FeRh2In intermetallic (Fm-3m) by DFT-HSE06 -> computed electronic band gap 0.00 eV
CaCuO6ScSr (F-43m) by DFT-HSE06 (remark: doubtful) -> computed electronic band gap 0.87 eV
Ca3Ni4In4 (I-43m), (001) surface, 11.5 Å film by DFT-HSE06 -> computed electronic band gap 0.00 eV
vanadium aluminum germanide V8AlGe2 (C2/m), (110) face, 7.9-Å-thick slab by DFT-HSE06 -> computed electronic band gap 0.00 eV
YCdGa intermetallic (Cmcm) by BEEF-vdW -> computed electronic band gap 0.00 eV
scandium hafnium bismuth arsenide Sc4Hf4BiAs3 (I4mm) by DFT-HSE06 -> computed electronic band gap 0.00 eV
perovskite scandium chromite by HISS (remark: not the ground state) -> computed electronic band gap 5.43 eV
Ga4PAs2Sb (P-4m2) by DFT-HSE06 -> computed electronic band gap 1.13 eV
tetragonal rutile vanadium dioxide, (110) face, 9.6-Å-thick slab by HSE12s -> computed electronic band gap 0.00 eV; vs experiment: bulk VO2 (P21/c): band gap = 0.6 eV (298 K)
AsSe3Ti3 (P6_3/m), (0001) face, 3.5-Å-thick slab by DFT-HSE06 -> computed electronic band gap 0.94 eV
ZrTi2N3 (C2/m) by DFT-PBEsol -> computed electronic band gap 0.00 eV
magnesium cadmium oxide MgCd4O5, (001) film, approx. thickness 9 Å, Zn instead of the outermost Cd by HSE12s -> computed electronic band gap 2.26 eV
scandium indium nitride ScIn4N5 (I4/m), (100) face, 10.9-Å-thick slab by DFT-PBEsol -> computed electronic band gap 0.00 eV
Rh2Sn intermetallic (Pnma) by DFT-r2SCAN -> computed electronic band gap 0.00 eV
cadmium zinc selenide Cd2ZnSe3, (110) film, ~8 Å slab cut parallel to {21-30} of the hexagonal parent structure, with S occupying the outermost Se sites by DFT-HSE06 -> computed electronic band gap 2.73 eV
Cu2InSn (Pmc21) by HSEsol+SOC -> computed electronic band gap 0.00 eV
TiIrAl2 intermetallic (I-4m2) by vdW-DF-cx -> computed electronic band gap 0.00 eV
lutetium scandium oxide LuScO2 (R-3m), (11-20) face, 3.5-Å-thick slab by MS-B86bl -> computed electronic band gap 0.00 eV
Au2Rh2Ge2Se5S3 (Cm) by DFT-HSE06 -> computed electronic band gap 0.90 eV
indium bismuth sulfide InBiS2 (P2_1/m), (010) face, 11.1-Å-thick slab by DFT-r2SCAN -> computed electronic band gap 0.68 eV
scandium silver germanide ScAgGe (P-6m2), (11-20) face, 8.6-Å-thick slab by optPBE-vdW -> computed electronic band gap 0.00 eV
As2Ba4O (I4mm), (100) face, 7.6-Å-thick slab by DFT-PBEsol -> computed electronic band gap 0.00 eV
Ga2PoTe3Zn (Cm) by SCAN0 -> computed electronic band gap 1.63 eV
rubidium magnesium iron hydride Rb2MgFeH6 (P-3m1) by v2-sregTM -> computed electronic band gap 1.66 eV